Computed values

At the r²SCAN ΔSCF on r²SCAN+rVV10 geometries level, a surface Ta atom (bonded to H and 4 N, and to Si of the adsorbate; 0.5 Å below the adsorbate-free surface's top heavy atom; one of 2 alike) beside reacted trisilylamine (split into SiH2 (on N and Ta), 3 × H (on Ta) and H4NSi2 (on N and Ta)) on clean cubic TaN(100) in a distorted geometry (adsorption density 0.65 nm⁻²) (remark: its lab check passed, but had no case like this; the thin slab distorts; the surface is metastable, as it has a lower form; the slab is probably too thin, so it may be 0.4 eV off; its calibration, in a metal, may not carry over; other products may be lower) shows a Ta 4f7/2 core-level binding energy relative to EF (calibrated against one experimental peak) of 23.26 eV.